Calculated properties

Crystal & Case & Functional & Remark & ¹⁷O quadrupole coupling C_Q (eQV_zz/h) [MHz] \\
\hline
InGaZnO4 (amorphous, quench rate = 270 K/ps) & O atom (bonded to 1 In and 2 Ga at 1.81 to 2.27 Å), defect-free, quenched sample 3 & r2SCAN with semicore states & such values missed their lab check; a learned potential made the glass & 4.66 \\